{"formula": "SrY₂O₂", "sg": "I4/mmm, no. 139", "xc": "DFT (PBEsol)", "theoretical energy band gap [eV]": 0.00}
{"formula": "ordered Mg₀.₇₅Zn₀.₂₅Se", "sg": "Pmn2₁, no. 31", "xc": "HSE06 hybrid DFT", "mean atomic volume [Å^3/atom]": 25.6}
{"formula": "ordered Ga₀.₇₅Al₀.₂₅N", "sg": "Pm, no. 6", "xc": "G₀W₀@r2SCAN (with r2SCAN's spin-orbit coupling added)", "theoretical min. direct gap (G0W0, incl. SOC) [eV]": 4.08, "theoretical offset of the smallest direct gap above the band gap in G0W0 with SOC [eV]": 0.00}
{"formula": "TlCrSnS4", "sg": "Pm", "xc": "r2SCAN+rVV10", "κ-weighted median phonon MFP (r2SCAN, BTE, 300 K) [nm]": 11.9, "four-phonon scattering fraction for heat-carrying modes at 300 K from the Boltzmann transport equation with r2SCAN [%]": 11.5}
{"formula": "BaSi4O9", "sg": "P-6c2", "case": "temperature: 300", "xc": "Boltzmann equation in PET-MAD, on a structure that the potential relaxed and DFT didn't", "average lattice thermal conductivity at 300 K from the Boltzmann transport equation with a machine-learned potential [W/m·K]": 5.25, "BTE-calculated κ_latt in the direction of easiest heat flow at 300 K (ML interatomic potential) [W/m·K]": 8.59, "lowest directional lattice thermal conductivity at 300 K from the Boltzmann transport equation with a machine-learning interatomic potential [W/m·K]": 3.57, "lattice thermal conductivity anisotropy ratio κ_max/κ_min at 300 K (BTE, machine-learned potential)": 2.40, "mean phonon thermal conductivity κph at 300 K for isotopically pure material (Boltzmann transport, machine-learned force field) [W/m·K]": 5.34, "mean ratio of phonon linewidth to phonon frequency at 300 K from the Boltzmann equation with MLIP force constants [%]": 1.30}
{"formula": "Ru₂Al₃", "sg": "I4/mmm, no. 139", "xc": "r2SCAN+rVV10", "theoretical energy band gap [eV]": 0.00}
{"formula": "hexagonal Y2O2S", "sg": "P-3m1", "xc": "r2SCAN+rVV10", "formation enthalpy [eV/atom]": -3.57}
{"formula": "Li₂Ga₇", "sg": "R3m, no. 160", "xc": "r2SCAN meta-GGA", "theoretical lowest direct bandgap [eV]": 0.67}